With DFT (r2SCAN), we obtain for Ti4ZnCoN2 (Amm2, orthorhombic) (-2.4% biaxial strain in the (010) plane) a DOS near EF (about ±0.2 eV) of 0.545 states/eV per atom, a strain-induced change in total energy of 19.61 meV per atom and an average of the two in-plane principal stresses (tension taken as positive) of -11.37 GPa.